hybrid DFT (HSE06) predicts that Au1 Cl2 I1 K1 Rb3 (space group No. 6) (remark: doubtful: it includes the strain energy of another functional's geometry) has an energy of mixing from Rb4AuICl2 and K4AuICl2 in the P2/m structure of 1.831 meV/atom.